First-principles data

PBE0-D3(BJ)//ωB97X-D3(BJ) gives the gas-phase ligand exchange ReF6 + AlI3 → ReF5I + AlFI2 (remark: not checked against measurements; strong spin-orbit coupling is left out) a transition-state enthalpy at 298 K relative to the separated reactants, doublet path, step 2 of 2 of -14.1 kJ/mol.
r2SCAN gives a carbon–fluorine defect pair (C_Si–F_C) in 4H-CSi (P6₃mc, #186) (4H polytype, charge +2, Cs symmetry, local vibrational mode: the highest of 3, mostly of atoms other than the defect's C and F, in a phonon gap) (remark: its lab check passed, but had no case like this) a ¹²C→¹³C isotope shift of the harmonic frequency for the defect's C atom of -2.0 cm^-1 and a harmonic isotope shift ν(¹³C) − ν(¹²C) for one C neighbor 1.57 Å from the defect's C of -7.5 cm^-1.
r2SCAN predicts that an O vacancy with added N near the interface of monoclinic HfO2(001) on amorphous SiO2 (1.5 Å into the monoclinic HfO2 from interface 1) (remark: one site in one model; a lower state of another sort isn't counted; not checked against measurements) has a passivation reaction energy (negative if exothermic) exchanging atoms with N2 molecules (Fermi level at mid-gap of monoclinic HfO2) of -1.45 eV and a passivation reaction energy (negative if exothermic) from NH3, releasing 3/2 H2 (Fermi level at mid-gap of monoclinic HfO2) of -0.46 eV.
PBEsol ΔSCF on r2SCAN+rVV10 geometries predicts that a Cl atom (bonded to 3 Zr of the surface) of the adsorbed product of the step SiCl3* → SiCl2* + Cl* (earlier: Si2Cl6 dissociates at its bond to SiCl3; SiCl3 = trichlorosilyl) on bare monoclinic ZrO2(-111) (coverage 0.75 per nm²) (remark: not checked against measurements; the product may have lower forms) has a chemical shift ΔE_b of the chlorine 2p3/2 binding energy relative to chlorine bonded to silicon in Si₂Cl₆ vapour of -2.15 eV.
HSE06 ΔSCF on r2SCAN+rVV10 geometries gives a C atom (in C5H13O2Si; bonded to 3 H and O; one of 2 alike) of the adsorbed product of the step O-H* + Si(nPr)(OMe)3 → O-Si(nPr)(OMe)2* + MeOH on amorphous SiO₂ bearing 4.1 OH groups per square nanometer (adsorbed at a surface density of 0.69 × 10¹⁴ per cm²) (remark: not checked against measurements; one small patch, and a learned potential made the glass; the surface is metastable, as it has a lower form; the product may have lower forms) a core-level C 1s binding-energy shift (relative to C bonded to 3 H and O in gaseous Si(nPr)(OMe)3, a mean over 3 such atoms) of 0.37 eV.
RPBE predicts that Mn diffusion along the Σ7 (111) twist grain boundary in fcc Cu (remark: the same calculation in r2SCAN missed its lab check) has a Q along [32̄1̄] (formation + migration) of 1.24 eV, a Q along [145̄] (formation + migration) of 1.24 eV, an activation energy in the easiest direction minus the bulk value of -0.41 eV and a Q_gb − Q_v + E_seg (minimum over directions, E_seg < 0 for segregation) of -0.43 eV.
r2SCAN predicts that an O atom (bonded to 2 Ga and 1 Zn; 2.86 Å from the defect) at an O vacancy (charge +2; the missing O was bonded to 2 In and 1 Ga; nearest metals Ga at 2.1 Å, In at 2.3 Å, In at 3.2 Å, In at 3.2 Å and Zn at 4.0 Å) in a-InGaZnO₄ (low density, 4.75 g/cc) (remark: not checked against measurements; a learned potential made the glass; includes a lasting rearrangement of the glass; without the cell's charged background, about 0.2 eV higher per unit of positive charge; with the core hole its sign may differ) has an initial-state O 1s core-level binding energy shift relative to the O average in the defect-free film of 0.16 eV and a defect-induced initial-state shift in the O 1s binding energy of the same atom of 0.13 eV.
RPBE//rev-vdW-DF2 gives the reaction CH3I* → CH3* + I* on Co/Si-terminated CoSi2(110) (remark: not checked against measurements) a reaction energy with each species adsorbed separately of -0.96 eV.